Calculated properties

[rev-vdW-DF2//r2SCAN+rVV10] TiBr4 on an initially clean TiO2(101) surface, anatase polymorph, coverage 0.86 per nm², intact (remark: not checked against measurements): adsorption energy (negative if bound) = -1.28 eV